Calculated properties

compound	space group	system	theory	remark	result
monoclinic ordered In0.875Ga0.125Se	Cm	sheet, 1L	r²SCAN+D3(BJ)	doubtful	E_vac − E_VBM 6.2 eV
(010) monoclinic ordered InP0.5As0.5 surface	Cm	film thickness 6.3 Å	r²SCAN+D3(BJ)-ATM	-	CBM depth below vacuum 4.4 eV
hexagonal Ba6GaBi2	P-62m	-	GGA-PBEsol	-	mean density of states in a window of roughly ±0.4 eV centred on E_F 1.049 states/eV per atom
orthorhombic Au13Cu3	Amm2	neutral vacancy on the Au sublattice (site 2 of 7), cell size N_atoms = 32	r2SCAN meta-GGA	-	avg. 1NN radial relaxation around the defect (+ outward, − inward) -0.067 Å; maximum atomic displacement in the host lattice 0.129 Å
Sc2Co2Zn	Immm	(100) surface, 5.9 Å film	HSE06 hybrid DFT	doubtful: it includes the strain energy of another functional's geometry	surface energy 1.8 J/m2
HfZrPt16	C2/m	-	GGA-PBEsol	-	E_form -0.5 eV/atom
hexagonal ScAg3Zn2	P63/mmc	-	SevenNet-0 (machine-learned potential)	-	E_form -0.2 eV/atom
LaPdGaAl2	-	(100) film, thickness ≈ 9 Å, indexed as {100} in the underlying tetragonal cell, Si substituted for the outermost Al	GGA-PBEsol	-	mean density of states in a window of roughly ±0.2 eV centred on E_F 0.527 states/eV per atom